Calculated properties

compound  symmetry  system  functional  density [g cm⁻³]  average nearest-neighbor distance [Å]  a [Å]  b-axis length [Å]  cell parameter along the c axis [Å]
In5NP3As  P1  P1 order  PBE  5.106  2.438  7.094  7.094  10.94